Simulation summary

DFT-r2SCAN run on Ta2N [P-31m], B trapped at a vacancy of Ta, B next to 5 Ta and 2 N finished: smallest ħω of the three localized B modes in a rigid host lattice = 48 meV, intermediate ħω of the three localized B modes in a rigid host lattice = 89 meV, highest B vibrational frequency ħω in the rigid-lattice approximation = 96 meV
DFT-r2SCAN run on Ta [Im-3m, #229], B trapped at a vacancy, boron with 9 Ta in its first coordination shell finished: smallest ħω of the three localized B modes in a rigid host lattice = 20 meV, intermediate ħω of the three localized B modes in a rigid host lattice = 33 meV, highest B vibrational frequency ħω in the rigid-lattice approximation = 33 meV
DFT-r2SCAN run on WN [Pm-3m, #221], B trapped at a vacancy of W, boron with 3 N in its first coordination shell finished: smallest ħω of the three localized B modes in a rigid host lattice = 65 meV, intermediate ħω of the three localized B modes in a rigid host lattice = 98 meV, highest B vibrational frequency ħω in the rigid-lattice approximation = 133 meV
DFT-r2SCAN run on WC [P-6m2], B migration by the interstitial mechanism, on the way B takes a site of C and pushes that atom out, at the highest saddle for diffusion in three dimensions, B next to 2 C and 2 W finished: lower B vibrational frequency ħω normal to the jump path in a rigid host lattice = 83 meV, energy ħω of the higher of the two B modes transverse to the diffusion path (frozen lattice) = 155 meV